Compound  Space group  Functional  Result
SnTa(PO4)3  R3c, no. 161  r²SCAN  closest P–O contact distance 1.51 Å; closest Ta–O contact distance 1.95 Å; closest Sn–O contact distance 2.00 Å
ZnGaBi  F-43m, no. 216  r²SCAN  closest Zn–Bi contact distance 2.86 Å; closest Zn–Ga contact distance 2.86 Å
Y5Au4In  P4/mmm, no. 123  r²SCAN  closest Y–Au contact distance 3.07 Å; closest Y–In contact distance 3.27 Å
Hf2Co2Ir2ZnAl  P-4m2, no. 115  r²SCAN  closest Hf–Ir contact distance 2.66 Å; closest Ir–Al contact distance 2.66 Å; closest Hf–Co contact distance 2.67 Å; closest Co–Zn contact distance 2.68 Å
PbHg4F10  I4/m, no. 87  r²SCAN  closest Hg–F contact distance 2.41 Å; closest Pb–F contact distance 2.49 Å
Zr4Mn  I4/m, no. 87  r²SCAN  closest Zr–Mn contact distance 2.87 Å
CsK2InBr4  P2/m, no. 10  r2SCAN+rVV10  closest K–Br contact distance 3.23 Å; closest In–Br contact distance 3.38 Å; closest Cs–Br contact distance 3.49 Å
C15H8BrNS2  P-1, no. 2  r2SCAN+rVV10  closest C–H contact distance 1.08 Å; closest C–N contact distance 1.31 Å; dNN(C–C) 1.38 Å; closest C–S contact distance 1.70 Å; closest C–Br contact distance 1.90 Å